When the gas-phase abstraction Rh(MeCp)(chd) + H → Rh(cyclo[C(CH2)CHCHCHCH])(chd) + H2 (chd: 1,3-cyclohexadiene) is calculated with ωB97M-V//ωB97X-D3(BJ), the transmission coefficient κ (Eckart tunneling, highest TS, 100 °C) is 4.2, the transmission coefficient κ (Eckart tunneling, highest TS, 200 °C) is 2.4, the transmission coefficient κ (Eckart tunneling, highest TS, 300 °C) is 1.8 and the transmission coefficient κ (Eckart tunneling, highest TS, 400 °C) is 1.5.
When the gas-phase addition Nb((CH3)3CN)(N(CH3)2)3 + SiH4 → NbH(SiH3NC(CH3)3)(N(CH3)2)3 is calculated with ωB97M-V//ωB97X-D3(BJ), the transmission coefficient κ (Eckart tunneling, highest TS, 100 °C) is 1, the transmission coefficient κ (Eckart tunneling, highest TS, 200 °C) is 1, the transmission coefficient κ (Eckart tunneling, highest TS, 300 °C) is 1 and the transmission coefficient κ (Eckart tunneling, highest TS, 400 °C) is 1.
When the gas-phase reaction of Rh(CH₂CHCH₂)(CO) with Si₂H₆ giving the oxidative-addition product Rh(CH₂CHCH₂)(SiH₃)₂(CO) is calculated with ωB97M-V//ωB97X-D3(BJ), the transmission coefficient κ (Eckart tunneling, highest TS, 100 °C) is 1, the transmission coefficient κ (Eckart tunneling, highest TS, 200 °C) is 1, the transmission coefficient κ (Eckart tunneling, highest TS, 300 °C) is 1 and the transmission coefficient κ (Eckart tunneling, highest TS, 400 °C) is 1.
We ran ωB97M-V//ωB97X-D3(BJ) on the gas-phase reaction Ru(dmbd)(CO)2 + Si(NH2)4 → RuH(NHSi(NH2)3)(dmbd)(CO)2 (second reactant: a molecular model of an amino group; surface modeled: silicon nitride; dmbd: 2,3-dimethylbutadiene) and found that its transmission coefficient κ (Eckart tunneling, highest TS, 100 °C) is 2.1, its transmission coefficient κ (Eckart tunneling, highest TS, 200 °C) is 1.6, its transmission coefficient κ (Eckart tunneling, highest TS, 300 °C) is 1.3 and its transmission coefficient κ (Eckart tunneling, highest TS, 400 °C) is 1.2.
When the gas-phase reaction WCl5 + B(OH)(OSiH3)2 → W(OB(OSiH3)2)Cl4 + HCl (second reactant: a molecular model of boron's hydroxyl; surface modeled: silica) is calculated with ωB97M-V//ωB97X-D3(BJ), the transmission coefficient κ (Eckart tunneling, highest TS, 100 °C) is 1.8, the transmission coefficient κ (Eckart tunneling, highest TS, 200 °C) is 1.4, the transmission coefficient κ (Eckart tunneling, highest TS, 300 °C) is 1.3 and the transmission coefficient κ (Eckart tunneling, highest TS, 400 °C) is 1.2.
When the gas-phase protolysis Pt(CH3)2(cod) + HCOOH → Pt(HCOO)(CH3)(cod) + CH4 (cod: 1,5-cyclooctadiene) is calculated with ωB97M-V//ωB97X-D3(BJ), the transmission coefficient κ (Eckart tunneling, highest TS, 100 °C) is 2.1, the transmission coefficient κ (Eckart tunneling, highest TS, 200 °C) is 1.6, the transmission coefficient κ (Eckart tunneling, highest TS, 300 °C) is 1.3 and the transmission coefficient κ (Eckart tunneling, highest TS, 400 °C) is 1.2.
We ran ωB97M-V//ωB97X-D3(BJ) on the gas-phase oxidative addition Ru(dmbd)(CO)2 + CH4 → RuH(dmbd)(CH3)(CO)2 (dmbd: 2,3-dimethylbutadiene) and found that its transmission coefficient κ (Eckart tunneling, highest TS, 100 °C) is 1.5, its transmission coefficient κ (Eckart tunneling, highest TS, 200 °C) is 1.3, its transmission coefficient κ (Eckart tunneling, highest TS, 300 °C) is 1.2 and its transmission coefficient κ (Eckart tunneling, highest TS, 400 °C) is 1.1.
We ran ωB97M-V//ωB97X-D3(BJ) on the gas-phase reaction Al(CH3CH(CH3)O)(CH3)2 + SiH(OSiH3)3 → AlH(CH3CH(CH3)O)(CH3) + Si(CH3)(OSiH3)3 (second reactant: a molecular model of a hydride; surface modeled: silica) and found that its transmission coefficient κ (Eckart tunneling, highest TS, 100 °C) is 1, its transmission coefficient κ (Eckart tunneling, highest TS, 200 °C) is 1, its transmission coefficient κ (Eckart tunneling, highest TS, 300 °C) is 1 and its transmission coefficient κ (Eckart tunneling, highest TS, 400 °C) is 1.
We ran ωB97M-V//ωB97X-D3(BJ) on the gas-phase ligand exchange Pt(acac)2 + AlCl3 → Pt(acac)Cl + Al(acac)Cl2 (acac: acetylacetonate) and found that its transmission coefficient κ (Eckart tunneling, highest TS, 100 °C) is 1, its transmission coefficient κ (Eckart tunneling, highest TS, 200 °C) is 1, its transmission coefficient κ (Eckart tunneling, highest TS, 300 °C) is 1 and its transmission coefficient κ (Eckart tunneling, highest TS, 400 °C) is 1.
When the gas-phase reaction Hf(CH3O)3Cp + C6H5OH → Hf(OC6H5)(CH3O)3 + CpH (second reactant: a molecular model of a phenolic hydroxyl; surface modeled: an oxidised carbon mask, or a resist) is calculated with ωB97M-V//ωB97X-D3(BJ), the transmission coefficient κ (Eckart tunneling, highest TS, 100 °C) is 2.2, the transmission coefficient κ (Eckart tunneling, highest TS, 200 °C) is 1.6, the transmission coefficient κ (Eckart tunneling, highest TS, 300 °C) is 1.4 and the transmission coefficient κ (Eckart tunneling, highest TS, 400 °C) is 1.3.
When the ligand redistribution WCl₅(g) + SiH(CH₃)₃(g) → WHCl₄(g) + SiCl(CH₃)₃(g) is calculated with ωB97M-V//ωB97X-D3(BJ), the transmission coefficient κ (Eckart tunneling, highest TS, 100 °C) is 1, the transmission coefficient κ (Eckart tunneling, highest TS, 200 °C) is 1, the transmission coefficient κ (Eckart tunneling, highest TS, 300 °C) is 1 and the transmission coefficient κ (Eckart tunneling, highest TS, 400 °C) is 1.
We ran ωB97M-V//ωB97X-D3(BJ) on the gas-phase reaction NH3 + Si(OH)(OSiH3)3 → H2O + Si(NH2)(OSiH3)3 (second reactant: a molecular model of a lone silanol; surface modeled: silica) and found that its transmission coefficient κ (Eckart tunneling, highest TS, 100 °C) is 1, its transmission coefficient κ (Eckart tunneling, highest TS, 200 °C) is 1, its transmission coefficient κ (Eckart tunneling, highest TS, 300 °C) is 1 and its transmission coefficient κ (Eckart tunneling, highest TS, 400 °C) is 1.
We ran ωB97M-V//ωB97X-D3(BJ) on the gas-phase reaction Si(CH3)3(OCH3) + SiH(OSiH3)3 → Si(CH3)3(Si(OSiH3)3) + CH3OH (second reactant: a molecular model of a hydride; surface modeled: silica) and found that its transmission coefficient κ (Eckart tunneling, highest TS, 100 °C) is 1, its transmission coefficient κ (Eckart tunneling, highest TS, 200 °C) is 1, its transmission coefficient κ (Eckart tunneling, highest TS, 300 °C) is 1 and its transmission coefficient κ (Eckart tunneling, highest TS, 400 °C) is 1.
We ran ωB97M-V//ωB97X-D3(BJ) on the gas-phase protolysis Mo(CH2CHCH2)Cp(CO)2 + CH3OH → Mo(CH2CHCH2)(CH3O)(CO)2 + CpH and found that its transmission coefficient κ (Eckart tunneling, highest TS, 100 °C) is 1, its transmission coefficient κ (Eckart tunneling, highest TS, 200 °C) is 1, its transmission coefficient κ (Eckart tunneling, highest TS, 300 °C) is 1 and its transmission coefficient κ (Eckart tunneling, highest TS, 400 °C) is 1.
We ran ωB97M-V//ωB97X-D3(BJ) on gas-phase silyl group transfer between Al(CH₃)₂Cl and SiH₂Cl₂ producing Al(SiHCl₂)(CH₃)₂ and HCl and found that its transmission coefficient κ (Eckart tunneling, highest TS, 100 °C) is 1, its transmission coefficient κ (Eckart tunneling, highest TS, 200 °C) is 1, its transmission coefficient κ (Eckart tunneling, highest TS, 300 °C) is 0.99 and its transmission coefficient κ (Eckart tunneling, highest TS, 400 °C) is 0.99.
We ran ωB97M-V//ωB97X-D3(BJ) on the gas-phase ligand exchange SiH2Cl2 + AlI3 → SiH2ClI + AlClI2 and found that its transmission coefficient κ (Eckart tunneling, highest TS, 100 °C) is 1, its transmission coefficient κ (Eckart tunneling, highest TS, 200 °C) is 1, its transmission coefficient κ (Eckart tunneling, highest TS, 300 °C) is 1 and its transmission coefficient κ (Eckart tunneling, highest TS, 400 °C) is 1.
When the gas-phase reaction Hf(N(CH3)2)3Cp + HOSiH2OSiH2OH → Hf(OSiH2OSiH2OH)(N(CH3)2)3 + CpH (second reactant: a molecular model of a pair of neighbouring silanols; surface modeled: silica) is calculated with ωB97M-V//ωB97X-D3(BJ) (remark: another of the model's groups binds in the highest saddle, which may lie too low), the transmission coefficient κ (Eckart tunneling, highest TS, 100 °C) is 2.4, the transmission coefficient κ (Eckart tunneling, highest TS, 200 °C) is 1.8, the transmission coefficient κ (Eckart tunneling, highest TS, 300 °C) is 1.5 and the transmission coefficient κ (Eckart tunneling, highest TS, 400 °C) is 1.4.
We ran ωB97M-V//ωB97X-D3(BJ) on the gas-phase reaction Si(CH3)3(N(CH3)2) + cyclo[OSiH2OSiH2] → Si(CH3)3(OSiH2OSiH2N(CH3)2) (second reactant: a molecular model of a siloxane ring of two Si; surface modeled: silica) and found that its transmission coefficient κ (Eckart tunneling, highest TS, 100 °C) is 1, its transmission coefficient κ (Eckart tunneling, highest TS, 200 °C) is 1, its transmission coefficient κ (Eckart tunneling, highest TS, 300 °C) is 1 and its transmission coefficient κ (Eckart tunneling, highest TS, 400 °C) is 1.
We ran ωB97M-V//ωB97X-D3(BJ) on the addition reaction MoOCl₃ + H₂ → MoH(OH)Cl₃ in the gas phase and found that its transmission coefficient κ (Eckart tunneling, highest TS, 100 °C) is 6.4, its transmission coefficient κ (Eckart tunneling, highest TS, 200 °C) is 2.7, its transmission coefficient κ (Eckart tunneling, highest TS, 300 °C) is 1.9 and its transmission coefficient κ (Eckart tunneling, highest TS, 400 °C) is 1.6.
When the homogeneous gas reaction MoCl₄ + CH₃ → MoCl₃ + CH₃Cl (abstraction route) is calculated with ωB97M-V//ωB97X-D3(BJ), the transmission coefficient κ (Eckart tunneling, highest TS, 100 °C) is 1.2, the transmission coefficient κ (Eckart tunneling, highest TS, 200 °C) is 1.1, the transmission coefficient κ (Eckart tunneling, highest TS, 300 °C) is 1.1 and the transmission coefficient κ (Eckart tunneling, highest TS, 400 °C) is 1.1.
We ran ωB97M-V//ωB97X-D3(BJ) on the gas-phase protolysis RuOF4 + HCl → RuOClF3 + HF and found that its transmission coefficient κ (Eckart tunneling, highest TS, 100 °C) is 1.2, its transmission coefficient κ (Eckart tunneling, highest TS, 200 °C) is 1.1, its transmission coefficient κ (Eckart tunneling, highest TS, 300 °C) is 1.1 and its transmission coefficient κ (Eckart tunneling, highest TS, 400 °C) is 1.1.
When the gas-phase addition Ta((CH3)3CN)(N(CH3)2)3 + SiH4 → TaH(SiH3NC(CH3)3)(N(CH3)2)3 is calculated with ωB97M-V//ωB97X-D3(BJ), the transmission coefficient κ (Eckart tunneling, highest TS, 100 °C) is 1, the transmission coefficient κ (Eckart tunneling, highest TS, 200 °C) is 1, the transmission coefficient κ (Eckart tunneling, highest TS, 300 °C) is 1 and the transmission coefficient κ (Eckart tunneling, highest TS, 400 °C) is 1.
When SiHCl₃ + N₂H₄ → SiCl₃NHNH₂ + H₂ (gas-phase protonolysis) is calculated with ωB97M-V//ωB97X-D3(BJ), the transmission coefficient κ (Eckart tunneling, highest TS, 100 °C) is 6.9, the transmission coefficient κ (Eckart tunneling, highest TS, 200 °C) is 2.8, the transmission coefficient κ (Eckart tunneling, highest TS, 300 °C) is 1.9 and the transmission coefficient κ (Eckart tunneling, highest TS, 400 °C) is 1.6.
We ran ωB97M-V//ωB97X-D3(BJ) on the gas-phase protolysis Si(CH3)3(N(CH3)2) + CH3OH → Si(CH3)3(OCH3) + HN(CH3)2 and found that its transmission coefficient κ (Eckart tunneling, highest TS, 100 °C) is 1.2, its transmission coefficient κ (Eckart tunneling, highest TS, 200 °C) is 1.1, its transmission coefficient κ (Eckart tunneling, highest TS, 300 °C) is 1.1 and its transmission coefficient κ (Eckart tunneling, highest TS, 400 °C) is 1.1.